Computed values

We ran optB86b-vdW on tetragonal ScPt₂Zn intermetallic (#139) (remark: doubtful: it includes the strain energy of another functional's geometry) and found that its formation energy is -0.99 eV/atom.

We ran rSCAN on cubic ordered Mg₀.₇₅Hg₀.₂₅S (#215) (remark: doubtful: it includes the strain energy of another functional's geometry) and found that its formation energy is -1.32 eV/atom.

When triclinic CuInGeTe₃Se (#1) is calculated with PET-OMAD-S (machine-learned potential), the lowest optical phonon at the zone centre (negative if imaginary) is 50.59 cm⁻¹.

We ran SevenNet-0 (machine-learned potential) on orthorhombic ordered Nb₀.₅Ta₀.₅Al (#65) and found that its shear modulus (Hill average) is 35.54 GPa, its Young's modulus (Hill average) is 100.3 GPa, its Poisson's ratio (Hill average) is 0.412, its longitudinal speed of sound in a polycrystal is 5.388 km/s, its transverse speed of sound in a polycrystal is 2.089 km/s and its elastic Debye temperature is 275.8 K.

We ran r2SCAN meta-GGA on rhombohedral Pb₃ZnSTe₃ (#160) (remark: without LO-TO splitting) and found that its highest zone-center phonon is 308 cm-1.

We ran rMS-RPBEl on Ta6Mn4CoPd (I4/mmm) and found that its calculated band gap is 0.00 eV.

We ran DFT (PBEsol) on rhombohedral Ti₂CAs (#166) and found that its bulk modulus is 172 GPa.

We ran r2SCAN meta-GGA on KAlSiO4 (I-4) and found that its hole mass (harmonic mean over directions) is 2.421 m_e.

We ran DFT-LDA on tetragonal CuAl₃As₂Se₂ (#115) and found that its elastic constant C13 is 61.56 GPa, its elastic constant C33 is 106.9 GPa, its elastic constant C44 is 45.30 GPa, its Poisson's ratio (Hill average) is 0.303, its longitudinal speed of sound in a polycrystal is 5.346 km/s and its transverse speed of sound in a polycrystal is 2.842 km/s.

We ran HSE06 hybrid DFT on monoclinic Rb₂NaTlI₄ (rubidium sodium thallium iodide) (#10) (remark: without LO-TO splitting) and found that its highest zone-center phonon is 104 cm-1.

We ran SevenNet-0 (machine-learned potential) on VPt5 (Cmmm) (remark: without LO-TO splitting) and found that its highest zone-center phonon is 177 cm-1.

We ran r2SCAN meta-GGA on InAl2N3 (P3m1) (at 1.5 GPa) and found that its lattice constant a is 3.217 Å, its lattice constant c is 8.005 Å, its density is 4.878 g/cm³, its mean distance to the nearest neighbour is 1.913 Å, its shortest distance from Al to its first shell of neighbours is 1.848 Å and its longest distance from Al to its first shell of neighbours is 1.952 Å.